Ba4Ir3NbO12 (R-3m, no. 166) by r²SCAN + spin-orbit coupling → valence spin splitting 0.00 meV, valence spin splitting coefficient α 0.00 eV Å, conduction spin splitting 0.00 meV, conduction spin splitting coefficient α 0.00 eV Å
V2Ni3Rh3 (Pmmm, no. 47) by r²SCAN → field gradient Vzz (V) 0.62 ×10²¹ V/m², field gradient's asymmetry (V) 0.91, quadrupole coupling size (V) 0.776 MHz, highest NQR line (V) 0.152 MHz